Simulation summary

compound & space group & case & theory & remark & result \\
\hline
Ta2WNi & P4/mmm & - & r2SCAN & - & DOS within ~0.2 eV of E$_{F}$ 0.892 states/eV per atom; mean carrier speed at the Fermi energy 3.308 10⁵ m/s \\
AgCuSn & I4mm & - & HSE06 & - & DOS within ~0.2 eV of E$_{F}$ 0.244 states/eV per atom \\
Sc$_{4}$PAsBi$_{2}$ & P2/m & shear strain of +3.6% between the [010] and [001] directions & HSE06 & - & DOS within ~0.2 eV of E$_{F}$ 0.154 states/eV per atom; energy relative to the unstrained structure 4.509 meV/atom; shear stress τ 1.752 GPa \\
Ti4AsSbBi2 & P2/m & - & r2SCAN+SOC & - & DOS within ~0.2 eV of E$_{F}$ 0.679 states/eV per atom \\
Ti$_{2}$TaVGe$_{2}$ & P$\bar{4}$m2 & lattice parameters set to Ti$_{2}$ZrVGe$_{2}$ values & TPSS & - & DOS within ~0.2 eV of E$_{F}$ 0.610 states/eV per atom \\
TiCuAl$_{4}$ & P4/mmm & - & LDA & - & DOS within ~0.2 eV of E$_{F}$ 0.592 states/eV per atom \\
ZrAu$_{2}$Ga & Fm$\bar{3}$m & - & MS-PBEl & - & DOS within ~0.2 eV of E$_{F}$ 0.331 states/eV per atom \\
YCuNiP2 & I-4m2 & on the lattice of CaCuNiP2 & PBEsol & - & DOS within ~0.2 eV of E$_{F}$ 0.445 states/eV per atom; ħω_p (directional average) 4.051 eV; bare in-plane plasma frequency ω$_{p}$,ab 3.642 eV; ħω_p,c 4.764 eV; orientation-averaged ρλ product 12.61 10⁻¹⁶ Ω m²; ρλ perpendicular to the c-axis 17.77 10⁻¹⁶ Ω m² \\
Nb$_{2}$RuMo & C2/m & - & PBEsol & - & DOS within ~0.2 eV of E$_{F}$ 0.730 states/eV per atom; mean carrier speed at the Fermi energy 5.372 10⁵ m/s; G$_{VRH}$ 100.0 GPa; VRH-averaged elastic modulus E 263.6 GPa; ħω_p (directional average) 6.760 eV; orientation-averaged ρλ product 7.049 10⁻¹⁶ Ω m² \\
Ta$_{3}$Mn & P4/mmm & - & PBEsol & - & DOS within ~0.2 eV of E$_{F}$ 0.981 states/eV per atom; mean carrier speed at the Fermi energy 4.577 10⁵ m/s; G$_{VRH}$ 63.76 GPa; VRH-averaged elastic modulus E 174.7 GPa; elastic tensor component C$_{11}$ 299.8 GPa; elastic tensor component C$_{12}$ 204.4 GPa \\
Ti$_{4}$GaSn & P$\bar{6}$m2 & biaxially strained by -4.5% in the (11$\bar{2}$0) plane, cell otherwise fixed & PBEsol & - & DOS within ~0.2 eV of E$_{F}$ 0.890 states/eV per atom; energy relative to the unstrained structure 69.84 meV/atom; mean in-plane normal stress in the tension-positive convention -16.88 GPa \\
HfNbRu2N4 & P3m1 & - & HSE06 & - & DOS within ~0.2 eV of E$_{F}$ 0.320 states/eV per atom \\
Cu$_{2}$SnSb & R$\bar{3}$m & - & BEEF-vdW & - & DOS within ~0.2 eV of E$_{F}$ 0.406 states/eV per atom; mean carrier speed at the Fermi energy 10.77 10⁵ m/s \\
Zr$_{2}$S$_{2}$SeTe & P3m1 & - & r2SCAN & - & DOS within ~0.2 eV of E$_{F}$ 0.172 states/eV per atom \\
Heusler FeCo$_{2}$Ge & Fm$\bar{3}$m & +2.4% uniaxial strain parallel to [110] & LDA & - & DOS within ~0.2 eV of E$_{F}$ 1.361 states/eV per atom; mean carrier speed at the Fermi energy 1.974 10⁵ m/s; spin polarization near the Fermi level -67.00 %; largest single-site spin moment (m$_{max}$) 2.536 μB; energy relative to the unstrained structure 1.732 meV/atom; uniaxial stress (tension positive) 3.182 GPa \\
Cu3AsS4 & P-43m & +1% biaxial strain in the (111) plane & r2SCAN+SOC & - & DOS within ~0.2 eV of E$_{F}$ 0.298 states/eV per atom; energy relative to the unstrained structure 1.699 meV/atom; mean in-plane normal stress in the tension-positive convention 1.447 GPa \\
PdNiCuGa & I-4m2 & - & LDA & - & DOS within ~0.2 eV of E$_{F}$ 0.280 states/eV per atom; mean carrier speed at the Fermi energy 8.367 10⁵ m/s \\
TiZr$_{2}$ & I4/mmm & lattice parameters set to HfZr$_{2}$ values & WC & - & DOS within ~0.2 eV of E$_{F}$ 1.923 states/eV per atom; mean carrier speed at the Fermi energy 2.412 10⁵ m/s \\
Sc4Au3Cd & R-3m & at 3 GPa & r2SCAN & - & DOS within ~0.2 eV of E$_{F}$ 0.708 states/eV per atom \\
CdFe$_{2}$SiP & I4mm & - & LDA (VWN) & doubtful: the average over energy may be far from the value at the Fermi level itself, and can even change the other way & DOS within ~0.2 eV of E$_{F}$ 0.812 states/eV per atom \\
HfMoGe$_{2}$ & Imm2 & - & MS-PBEl & - & DOS within ~0.2 eV of E$_{F}$ 0.830 states/eV per atom; mean carrier speed at the Fermi energy 2.462 10⁵ m/s \\
Sr$_{2}$NbO$_{4}$ & I4/mmm & under 10 GPa & PBEsol & - & DOS within ~0.2 eV of E$_{F}$ 0.358 states/eV per atom \\
Sc$_{2}$Zn$_{3}$Al & Cm & - & PBEsol & - & DOS within ~0.2 eV of E$_{F}$ 0.731 states/eV per atom; G$_{VRH}$ 49.94 GPa; VRH-averaged elastic modulus E 125.5 GPa; ħω_p (directional average) 4.156 eV; orientation-averaged ρλ product 11.96 10⁻¹⁶ Ω m²; Poisson's ratio ν$_{H}$ in the Hill approximation 0.257 \\
copper(I) hexafluoroantimonate (CuSbF$_{6}$) & R$\bar{3}$ & - & rVV10 & - & DOS within ~0.2 eV of E$_{F}$ 0.308 states/eV per atom; spin polarization near the Fermi level -76.90 %; largest single-site spin moment (m$_{max}$) 0.183 μB \\